DFT results

process COI2(g) + e⁻ → CI2(g) + O⁺(g) + 2e⁻ / r2SCAN-D4//ωB97X-D3(BJ) (remark: not checked against measurements) / thermochemical threshold at 0 K 21.14 eV
gas-phase ion-pair formation e⁻ + RhMe(CO) → Rh(CO)⁺ + CH3⁻ + e⁻ / r2SCAN-D4//ωB97X-D3(BJ) (remark: not checked against measurements) / thermochemical threshold at 0 K 10.44 eV
the gas-phase dissociative electron attachment e⁻ + IF → I⁻ + F / PBE0-D3(BJ)//ωB97X-D3(BJ) (remark: not checked against measurements) / thermochemical threshold at 0 K -0.35 eV
IrF2(OH)⁺ + F + 2e⁻ channel in electron ionization of gaseous IrF3(OH) / ωB97M-V//ωB97X-D3(BJ) (remark: not checked against measurements) / thermochemical threshold at 0 K 13.57 eV
gas-phase ion-pair formation e⁻ + NiCl2(NHMe2) → NiCl(NHMe2)⁺ + Cl⁻ + e⁻ / ωB97M-V//ωB97X-D3(BJ) (remark: not checked against measurements) / thermochemical threshold at 0 K 7.38 eV
gas-phase dissociative ionization e⁻ + Ir(C5Me5) → Ir⁺ + C5Me5 + 2 e⁻ / PBE0-D3(BJ)//ωB97X-D3(BJ) (remark: not checked against measurements; a ground state's spin is unsure) / thermochemical threshold at 0 K 11.86 eV
electron-impact fragmentation of CF3OCF=CF2 gas into the cation CF2OCFCF2⁺ and the atomic anion F⁻, parent molecule: perfluoro(methyl vinyl ether) / r2SCAN-D4//ωB97X-D3(BJ) (remark: not checked against measurements) / thermochemical threshold at 0 K 9.96 eV
gas-phase dissociative ionization e⁻ + BMe2(NCO) → BMe2⁺ + NCO + 2 e⁻ / CCSD(T)//ωB97X-D3(BJ) (remark: not checked against measurements) / thermochemical threshold at 0 K 11.93 eV
CF2ICF2⁺ + I + 2e⁻ channel in electron ionization of gaseous CF2ICF2I, parent molecule: tetrafluoro-1,2-diiodoethane / B2GP-PLYP-D3(BJ)//ωB97X-D3(BJ) (remark: this method's mean absolute error is over its lab check's limit) / thermochemical threshold at 0 K 10.62 eV
gas-phase ion-pair formation e⁻ + Ru(Me-amd)2(CO) → Ru(Me-amd)2⁻ + CO⁺ + e⁻, Me-amd: N,N'-dimethylacetamidinato / r2SCAN-D4//ωB97X-D3(BJ) (remark: not checked against measurements; the double hybrid and the other functionals disagree) / thermochemical threshold at 0 K 15.64 eV
dissociative electron capture by gaseous SiF2ClI to give SiF2Cl⁻ and atomic iodine / B2GP-PLYP-D3(BJ)//ωB97X-D3(BJ) (remark: not checked against measurements) / thermochemical threshold at 0 K 0.70 eV
gas-phase dissociative electron attachment e⁻ + MoCpMe(CO) → MoCp(CO)⁻ + CH3 / PBE0-D3(BJ)//ωB97X-D3(BJ) (remark: not checked against measurements; a ground state's spin is unsure) / thermochemical threshold at 0 K 1.61 eV
gas-phase dissociative ionization e⁻ + B(OEt) → B + OEt⁺ (rearranged) + 2 e⁻ / ωB97M-V//ωB97X-D3(BJ) (remark: not checked against measurements) / thermochemical threshold at 0 K 12.57 eV
gas-phase ion-pair formation e⁻ + SnH2(py) → SnH(py)⁺ + H⁻ + e⁻, py: pyridine / PBE0-D3(BJ)//ωB97X-D3(BJ) (remark: not checked against measurements) / thermochemical threshold at 0 K 7.71 eV
gas-phase ion-pair formation e⁻ + InMe2Ph → InMePh⁺ + CH3⁻ + e⁻ / PBE0-D3(BJ)//ωB97X-D3(BJ) (remark: not checked against measurements) / thermochemical threshold at 0 K 8.46 eV
gas-phase dissociative electron attachment e⁻ + PCl2(OSiMe3) → PCl2⁻ + OSiMe3 / B2GP-PLYP-D3(BJ)//ωB97X-D3(BJ) (remark: not checked against measurements) / thermochemical threshold at 0 K 2.93 eV
dissociative electron attachment to gas-phase MnI yielding I⁻ and Mn / ωB97M-V//ωB97X-D3(BJ) (remark: not checked against measurements) / thermochemical threshold at 0 K -0.96 eV
the gas-phase dissociative ionization e⁻ + Si2H5Cl → SiH2Cl⁺ + SiH3 + 2 e⁻, parent molecule: chlorodisilane / CCSD(T)//ωB97X-D3(BJ) (remark: not checked against measurements) / thermochemical threshold at 0 K 11.10 eV
electron ionization of gaseous GaCl3(PH3) with neutral loss of GaCl3 to leave PH3⁺ and 2 free electrons / B2GP-PLYP-D3(BJ)//ωB97X-D3(BJ) (remark: not checked against measurements) / thermochemical threshold at 0 K 10.45 eV
gas-phase dissociative ionization e⁻ + Si(SiMe3)F3 → SiF3 + SiMe3⁺ + 2 e⁻ / PBE0-D3(BJ)//ωB97X-D3(BJ) (remark: not checked against measurements) / thermochemical threshold at 0 K 9.86 eV
gas-phase EI fragmentation C3H6 + e⁻ → [CH3CHCH]⁺ (rearrangement ion) + H + 2e⁻, parent molecule: propene / r2SCAN-D4//ωB97X-D3(BJ) / thermochemical threshold at 0 K 11.84 eV
gas-phase dissociative electron attachment e⁻ + HfCl(NMe2) → HfCl⁻ + NMe2 / r2SCAN-D4//ωB97X-D3(BJ) (remark: not checked against measurements; the spin-orbit correction may lower a closed shell slightly too much) / thermochemical threshold at 0 K 3.47 eV
ion-pair production in the gas phase (e + NiCl(NH2) → Ni(NH2)⁺ + Cl⁻ + e) / ωB97M-V//ωB97X-D3(BJ) (remark: not checked against measurements) / thermochemical threshold at 0 K 8.19 eV
gas-phase dissociative electron attachment e⁻ + Si(OtBu)2 → Si(OtBu)⁻ + OtBu / ωB97M-V//ωB97X-D3(BJ) (remark: not checked against measurements) / thermochemical threshold at 0 K 4.54 eV
the gas-phase dissociative ionization e⁻ + AlCl2(NCO) → AlCl2 + NCO⁺ + 2 e⁻ / r2SCAN-D4//ωB97X-D3(BJ) (remark: not checked against measurements) / thermochemical threshold at 0 K 16.72 eV
ion-pair production in the gas phase (e + BBr3(CO) → BBr2(CO)⁺ + Br⁻ + e) / PBE0-D3(BJ)//ωB97X-D3(BJ) (remark: not checked against measurements) / thermochemical threshold at 0 K 7.39 eV
the gas-phase ion-pair formation e⁻ + CCl2I2 → CClI2⁺ + Cl⁻ + e⁻ / B2GP-PLYP-D3(BJ)//ωB97X-D3(BJ) (remark: not checked against measurements) / thermochemical threshold at 0 K 6.80 eV
gas-phase ion-pair formation e⁻ + MoOCl(OiPr) → MoOCl⁻ + OiPr⁺ (rearranged) + e⁻ / B2GP-PLYP-D3(BJ)//ωB97X-D3(BJ) (remark: not checked against measurements; a ground state's spin is unsure) / thermochemical threshold at 0 K 8.50 eV
the gas-phase dissociative electron attachment e⁻ + V(O)Me2 → VMe2⁻ + O / PBE0-D3(BJ)//ωB97X-D3(BJ) (remark: not checked against measurements) / thermochemical threshold at 0 K 5.57 eV
ion-pair production in the gas phase (e + ClO3F → ClO3⁺ + F⁻ + e) / PBE0-D3(BJ)//ωB97X-D3(BJ) (remark: not checked against measurements) / thermochemical threshold at 0 K 10.53 eV
the gas-phase dissociative ionization e⁻ + Ru(acac)(CO)2 → Ru(CO)2 + acac⁺ (rearranged) + 2 e⁻, acac: acetylacetonato / ωB97M-V//ωB97X-D3(BJ) (remark: not checked against measurements) / thermochemical threshold at 0 K 12.68 eV
the gas-phase ion-pair formation e⁻ + Ru(CO)3 → Ru(CO)2⁻ + CO⁺ + e⁻ / B2GP-PLYP-D3(BJ)//ωB97X-D3(BJ) (remark: not checked against measurements) / thermochemical threshold at 0 K 14.39 eV